First-principles data

crystal; experimental value; theory; work function [eV]
tetragonal diplatinum silicide(001) surface; Pt2Si (I4/mmm): work function 5.6 eV; GGA-PBEsol; 5.04